Within HISS, V_O + N near the interface of o-HfO2(100) on amorphous SiO2 (0.3 Å deep in the o-phase HfO2, relative to interface 1) (remark: one site in one model; not checked against measurements) is found to have a dissociation energy for release of a free N atom, defect charge q = 0 in both initial and final states of 5.23 eV, a dissociation energy for release of a free N atom, defect charge q = -1 in both initial and final states of 8.09 eV and a binding energy (positive if bound) relative to a free N atom (Fermi level at the CBM of orthorhombic HfO2) of 7.05 eV.